DFT results

When a parallel bilayer of MgCl2 on HfS2 in AbC BcA stacking (sites lettered from the bottom, anions in capitals, strained to a common lattice) is calculated with HSE06 on r²SCAN+rVV10 geometries (remark: not checked against measurements), the calculated band gap is 2.07 eV. We ran HSE06 on r²SCAN+rVV10 geometries on wurtzite-type ZnO containing 2.08 at.% substitutional selenium on an anion basis (stress-free, Zn48O47Se cell, uniform polarization reversal through the layered hexagonal structure) and found that its calculated band gap (at the transition state) is 2.17 eV. We ran r²SCAN+rVV10 on monolayer GaSe-type AlSe on a polar monolayer of CuInP2Se6 (√3×√3 on 1×1 cells, rotated by 30°, the polar layer strained to fit, the polar layer's dipole towards GaSe-type AlSe, which lies on its side with the Cu) (remark: not checked against measurements) and found that its calculated band gap is 1.39 eV. When zinc blende ZnO doped with La on 4.17% of cation sites, charge-compensated by cation vacancies on 2.08% of cation sites (stress-free, one quasi-random Zn45La2O48 cell) is calculated with DFT (LDA) (remark: the same calculation in HSE06 missed its lab check), the calculated band gap (counting any defect levels) is 0.94 eV.